{"compound": "KScTi2O6", "space_group": "C2/c", "system": "(001) slab, thickness t = 5.9 Å", "method": "HSE06", "E_vac − E_CBM [eV]": 1.48}
{"compound": "CuCd2GaS4", "space_group": "Cm", "system": "(010) slab, thickness t = 7.8 Å", "method": "PBEsol", "E_vac − E_CBM [eV]": 4.14}
{"compound": "LaAgO", "space_group": "P4/nmm", "system": "(100) slab, thickness t = 8.0 Å", "method": "LDA", "E_vac − E_CBM [eV]": 2.73}
{"compound": "PbSe2", "space_group": "I4/mcm", "system": "(100) slab, thickness t = 9.6 Å", "method": "r2SCAN", "E_vac − E_CBM [eV]": 4.69}
{"compound": "VTaO4", "space_group": "P21/c", "system": "(010) slab, thickness t = 4.7 Å", "method": "HSE06", "E_vac − E_CBM [eV]": 4.07}
{"compound": "Rb2CuVS4", "space_group": "Fddd", "system": "(010) slab, thickness t = 13.2 Å", "method": "HSE12s", "E_vac − E_CBM [eV]": 3.08}
{"compound": "AsP", "space_group": "R-3m", "system": "sheet, 1 layer", "method": "HSEsol", "remark": "doubtful: this k-mesh is coarse for a metal", "E_vac − E_CBM [eV]": 3.62}
{"compound": "Ca2CdAsSb", "space_group": "Cmc21", "system": "(100) slab, thickness t = 4.4 Å", "method": "WC", "E_vac − E_CBM [eV]": 2.86}
{"compound": "CuAsO4", "space_group": "I41md", "system": "(110) slab, thickness t = 9.0 Å", "method": "rSCAN", "E_vac − E_CBM [eV]": 7.69}
{"compound": "Ca3N2", "space_group": "P-3m1", "system": "(11-20) slab, thickness t = 9.6 Å", "method": "HSEsol", "E_vac − E_CBM [eV]": 1.94}
{"compound": "Hg2SeTe", "space_group": "Pmn21", "system": "(100) slab, thickness t = 9.0 Å", "method": "LDA", "E_vac − E_CBM [eV]": 4.73}
{"compound": "InTe", "space_group": "R-3m", "system": "sheet, 3 layers", "method": "LDA", "E_vac − E_CBM [eV]": 4.32}